DFT results

crystal & space group & case & functional & remark & Cl offset from the closest perfect-lattice Si site [angstrom] \\
\hline
cubic nickel disilicide & Fm-3m, No. 225 & Cl at a vacancy of Si near Si on Ni's site & r2SCAN & the real crystal may never be dilute in its defects & 0.74 \\